Compound  Symmetry  Case  Functional  Remark  Result
Pd6Ge2Sb  P31m  Pb substituting for Sb, 1 in 6  r2SCAN  -  density of states within about 0.4 eV of the Fermi energy 0.207 states/eV per atom
ordered Cd$_{0.375}$Zn$_{0.625}$S$_{0.625}$Se$_{0.375}$  P1  V$_\text{Se}^{0}$ (next to 4 Zn), 32-atom cell, from the pure elements  r2SCAN  -  defect formation energy 4.08 eV
SrMg$_{2}$P$_{2}$(11-20)  P-3m1  12.8 Å film  HSE06  -  specific surface energy 0.93 J m-2
Ti$_{6}$Al$_{2}$C(111)  Fm-3m  14.1 Å film  PBEsol  -  density of states within about 0.2 eV of the Fermi energy 1.275 states/eV per atom; spin polarisation in the vicinity of the Fermi level 17.76 %; highest spin magnetic moment among all atomic sites 0.296 μB
CaLaPt2Ni6B2  P6/mmm  neutral Ca-on-Pt antisite, 36-atom cell, from the pure elements  PET-OMat-S (machine-learned potential)  -  defect formation energy 0.82 eV
TaW$_{2}$Mo$_{8}$(100)  C2/m  11.2 Å film  PBEsol  -  WF 4.08 eV
Mo$_{3}$VSe$_{4}$Te$_{4}$  P3m1  S$_\text{Te}$ (site 4 of 4), 25% S  r2SCAN+rVV10  -  total magnetization of the cell 0.981 μB; highest spin magnetic moment among all atomic sites 1.058 μB
cubic perovskite BaZrO$_{3}$  -  Gd$_\text{Ba}$, 12.5% Gd  PBEsol  doubtful  total magnetization of the cell 6.646 μB; highest spin magnetic moment among all atomic sites 6.667 μB
orthorhombic KNbO$_{3}$  -  N$_\text{O}$ (5-fold site), 1 in 24  r2SCAN  -  total magnetization of the cell 1 μB; highest spin magnetic moment among all atomic sites 0.672 μB
BaMgH$_{4}$(110)  Cmcm  11.8 Å film  HSE06  -  specific surface energy 0.54 J m-2
L12 TiCo3  Pm-3m  Sc substituting for Ti, 1 in 8  PBEsol  -  density of states within about 0.4 eV of the Fermi energy 1.252 states/eV per atom
CrNbCN  P4/mmm  -  PBEsol  -  density of states within about 0.4 eV of the Fermi energy 0.384 states/eV per atom; highest spin magnetic moment among all atomic sites 2.146 μB